Calculated properties

formula; symmetry; system; functional; result
gallium nitride (GaN); -; indium substituting for gallium adjacent to calcium substituting for gallium (In_Ga–Ca_Ga), charge 0, spin 1/2, about C1 symmetry, nucleus: Ca with 4 N at 2.20 to 2.26 Å, part of the defect, 2.26 Å from the atom with the most spin; r²SCAN on HSE06 geometries; "quadrupole coupling constant e²qQ/h of ⁴³Ca -2.89 MHz; site spin magnetisation (Voronoi-cell integration) 0.037 electrons"
wurtzite AlN; P63mc; Ca on Al's site next to O on N's site, charge +1, spin 1/2, about C1 symmetry, nucleus: Ca with 4 N at 2.16 to 2.86 Å and 1 O at 2.20 Å, part of the defect, 2.22 Å from the atom with the most spin; PBEsol on HSE06 geometries; "quadrupole coupling constant e²qQ/h of ⁴³Ca -2.59 MHz; site spin magnetisation (Voronoi-cell integration) 0.047 electrons"
α-alumina; -; calcium substituting for aluminum adjacent to carbon substituting for aluminum (Ca_Al–C_Al), charge -3, spin 1/2, about C1 symmetry, nucleus: Ca with 6 O at 2.06 to 2.40 Å and 1 C at 2.75 Å, part of the defect, 2.75 Å from the atom with the most spin; PBEsol on HSE06 geometries; "quadrupole coupling constant e²qQ/h of ⁴³Ca -5.09 MHz; site spin magnetisation (Voronoi-cell integration) 0.003 electrons"
monoclinic HfO2; P21/c; Ca on Hf's site next to Nb on Hf's site, charge -2, spin 1/2, about C1 symmetry, nucleus: Ca with 7 O at 2.21 to 2.41 Å, part of the defect, 3.26 Å from the atom with the most spin; HSE06; "quadrupole coupling constant e²qQ/h of ⁴³Ca -1.52 MHz; nuclear quadrupole coupling asymmetry η 0.88; site spin magnetisation (Voronoi-cell integration) 0.000 electrons"